First-principles data

LuNi2P2 (P-3m1) by r2SCAN+rVV10 → cell volume per atom 14.9 Å3/atom
YAgSe2 (P-42_1m) by r2SCAN → cell volume per atom 24.6 Å3/atom